Mn3ZnMgLiO8 (#160) / MACE-MPA-0 (machine-learned potential) / G_VRH: 45.71 GPa / aggregate Young's modulus Y (VRH): 124.0 GPa / C11: 235.1 GPa / C12: 137.9 GPa / C13: 84.54 GPa / C33: 219.9 GPa
NiRuGeSi (#4) / SevenNet-0 (machine-learned potential) / G_VRH: 33.05 GPa / aggregate Young's modulus Y (VRH): 92.34 GPa / Hill-averaged Poisson ratio: 0.397 / polycrystalline longitudinal sound velocity: 4.818 km s⁻¹ / transverse sound velocity vt of the polycrystalline aggregate: 1.990 km s⁻¹ / Debye temperature (elastic): 285.4 K
MgCdZnO3 (magnesium cadmium zinc oxide) (#156) / GGA-PBE / G_VRH: 58.02 GPa / aggregate Young's modulus Y (VRH): 153.5 GPa / C11: 228.4 GPa / C12: 106.1 GPa / C13: 91.71 GPa
Ga4PAs2Sb (#111) / GGA-PBEsol / G_VRH: 40.65 GPa / aggregate Young's modulus Y (VRH): 101.3 GPa / C11: 105.2 GPa / C12: 46.73 GPa / C13: 47.58 GPa / C33: 105.4 GPa
Zn6Al3GaO12 (zinc aluminum gallium oxide) (#6) / SevenNet-l3i5 (machine-learned potential) / G_VRH: 49.16 GPa / aggregate Young's modulus Y (VRH): 134.1 GPa / frequency of the highest optical mode at Γ in the computed cell: 734.9 cm⁻¹ / ΔE_mix vs. R3m Zn3Ga2O6 and R3m Zn3Al2O6: 15.08 meV/atom
Al4PN3 (#215) / PET-OMat-S (machine-learned potential) / G_VRH: 82.82 GPa / aggregate Young's modulus Y (VRH): 210.8 GPa / frequency of the highest optical mode at Γ in the computed cell: 562.6 cm⁻¹ / ΔE_mix vs. F-43m AlN and F-43m AlP: 271.3 meV/atom / Hill-averaged Poisson ratio: 0.273 / Vickers hardness HV from an empirical formula: 12.51 GPa
InAlAsBi (#160) / PET-OMAD-S (machine-learned potential) / G_VRH: 20.86 GPa / aggregate Young's modulus Y (VRH): 54.46 GPa / C11: 79.56 GPa / C12: 32.94 GPa / C13: 27.87 GPa / C33: 83.67 GPa
AgNaGeS3 (#4) / MACE-MPA-0 (machine-learned potential) / G_VRH: 9.73 GPa / aggregate Young's modulus Y (VRH): 26.72 GPa / frequency of the highest optical mode at Γ in the computed cell: 384.6 cm⁻¹ / Hill-averaged Poisson ratio: 0.372 / polycrystalline longitudinal sound velocity: 3.769 km s⁻¹ / transverse sound velocity vt of the polycrystalline aggregate: 1.700 km s⁻¹
chalcopyrite magnesium silicon arsenide / r²SCAN / G_VRH: 32.62 GPa / aggregate Young's modulus Y (VRH): 84.09 GPa / C11: 106.8 GPa / C12: 46.19 GPa / C13: 54.60 GPa / C33: 77.65 GPa
Ti3VO8 (C2/m) / PET-OMat-S (machine-learned potential) / G_VRH: 102.5 GPa / aggregate Young's modulus Y (VRH): 264.1 GPa / Hill-averaged Poisson ratio: 0.288 / polycrystalline longitudinal sound velocity: 9.045 km s⁻¹ / transverse sound velocity vt of the polycrystalline aggregate: 4.938 km s⁻¹ / Debye temperature (elastic): 746.1 K
Ta2NbN3 (R32) / GGA-PBE / G_VRH: 232.1 GPa / aggregate Young's modulus Y (VRH): 563.9 GPa / frequency of the highest optical mode at Γ in the computed cell: 565.1 cm⁻¹ / ΔE_mix vs. P-6m2 TaN and P-6m2 NbN: -3.150 meV/atom
CoNiZr2O6 (R3) / CHGNet 0.3.0 (machine-learned potential) / G_VRH: 36.52 GPa / aggregate Young's modulus Y (VRH): 98.77 GPa / C11: 185.1 GPa / C12: 111.7 GPa / C13: 73.95 GPa / C33: 138.9 GPa
ZrTiSi2 (P21/m) / MACE-MPA-0 (machine-learned potential) / G_VRH: 93.91 GPa / aggregate Young's modulus Y (VRH): 233.0 GPa
AgAlSSe (Cc) / PET-OMAD-S+D3(BJ) (machine-learned potential) / G_VRH: 12.22 GPa / aggregate Young's modulus Y (VRH): 34.23 GPa / frequency of the highest optical mode at Γ in the computed cell: 442.7 cm⁻¹
TaNb3As6P2 (Cm) / MACE-MPA-0 (machine-learned potential) / G_VRH: 75.51 GPa / aggregate Young's modulus Y (VRH): 193.9 GPa / frequency of the highest optical mode at Γ in the computed cell: 305.5 cm⁻¹ / ΔE_mix vs. C2/m Nb2As3P and C2/m Ta2As3P: -3.320 meV/atom
Zn5S2Se2Te (#44) / MACE-MPA-0 (machine-learned potential) / G_VRH: 24.54 GPa / aggregate Young's modulus Y (VRH): 64.27 GPa / Hill-averaged Poisson ratio: 0.310 / polycrystalline longitudinal sound velocity: 4.303 km s⁻¹ / transverse sound velocity vt of the polycrystalline aggregate: 2.259 km s⁻¹ / Debye temperature (elastic): 263.1 K
B4PN3 (#215) / MACE-MPA-0+D3(BJ) (machine-learned potential) / G_VRH: 103.8 GPa / aggregate Young's modulus Y (VRH): 269.1 GPa / frequency of the highest optical mode at Γ in the computed cell: 847.7 cm⁻¹ / ΔE_mix vs. F-43m BN and F-43m BP: 544.3 meV/atom
AlIn2PSb2 (#156) / PET-MAD-S 1.6 (machine-learned potential) / G_VRH: 23.32 GPa / aggregate Young's modulus Y (VRH): 60.79 GPa / C11: 80.70 GPa / C12: 34.04 GPa / C13: 33.13 GPa / C33: 104.5 GPa
Al4Ga2P2Sb3As (#1) / MACE-MPA-0+D3(BJ) (machine-learned potential) / G_VRH: 33.04 GPa / aggregate Young's modulus Y (VRH): 86.23 GPa / frequency of the highest optical mode at Γ in the computed cell: 404.1 cm⁻¹ / ΔE_mix vs. Cm GaAl2PAs2 and Cm GaAl2PSb2: 1.132 meV/atom / Hill-averaged Poisson ratio: 0.305 / Vickers hardness HV from an empirical formula: 4.990 GPa
Ca6N2BiSb (#225) / PET-OMAD-S+D3(BJ) (machine-learned potential) / G_VRH: 59.02 GPa / aggregate Young's modulus Y (VRH): 135.8 GPa / frequency of the highest optical mode at Γ in the computed cell: 459.0 cm⁻¹ / ΔE_mix vs. Pm-3m Ca3NBi and Pm-3m Ca3NSb: 0.835 meV/atom / Hill-averaged Poisson ratio: 0.151 / polycrystalline longitudinal sound velocity: 5.555 km s⁻¹
BPS3O (#1) / MACE-MPA-0 (machine-learned potential) / G_VRH: 28.81 GPa / aggregate Young's modulus Y (VRH): 69.91 GPa / frequency of the highest optical mode at Γ in the computed cell: 845.3 cm⁻¹ / ΔE_mix vs. I-4 BPO4 and I-4 BPS4: 119.4 meV/atom / Hill-averaged Poisson ratio: 0.213 / polycrystalline longitudinal sound velocity: 5.706 km s⁻¹
HfZr3O8 (hafnium zirconium oxide) (#1) / MACE-MPA-0 (machine-learned potential) / G_VRH: 94.65 GPa / aggregate Young's modulus Y (VRH): 245.3 GPa / frequency of the highest optical mode at Γ in the computed cell: 673.5 cm⁻¹ / ΔE_mix vs. Pca21 HfO2 and Pca21 ZrO2: 1.299 meV/atom / Hill-averaged Poisson ratio: 0.296 / polycrystalline longitudinal sound velocity: 6.894 km s⁻¹
KYSO (P2/m) / MACE-MPA-0 (machine-learned potential) / G_VRH: 35.39 GPa / aggregate Young's modulus Y (VRH): 86.18 GPa / frequency of the highest optical mode at Γ in the computed cell: 435.5 cm⁻¹ / Hill-averaged Poisson ratio: 0.218 / polycrystalline longitudinal sound velocity: 5.490 km s⁻¹ / transverse sound velocity vt of the polycrystalline aggregate: 3.298 km s⁻¹
Cd8SeSTe6 (#8) / PET-OMAD-S (machine-learned potential) / G_VRH: 13.45 GPa / aggregate Young's modulus Y (VRH): 36.54 GPa / frequency of the highest optical mode at Γ in the computed cell: 250.2 cm⁻¹ / ΔE_mix vs. Pm Cd4SeTe3 and Pm Cd4STe3: 0.130 meV/atom / Hill-averaged Poisson ratio: 0.358 / polycrystalline longitudinal sound velocity: 3.258 km s⁻¹